Co<sub>4</sub>Ge<sub>4</sub>Ta<sub>3</sub> (Immm) by DFT-PBEsol => lowest zone-center optical phonon frequency (negative if imaginary) 63.33 cm^-1